Simulation summary

Calculations on Sn on Zn's site in ZnInGaO4 [R3m] (ordered model, charge +2, no free-carrier scattering, 1e20 defects/cm³) with r²SCAN + T-matrix and Boltzmann transport (remark: this method missed its lab check on dopants that give free carriers; the real, disordered material conducts heat much less well) yield a mean rate of pure mass-difference scattering of phonons by defects at 1.5 THz of 0.52 ns⁻¹.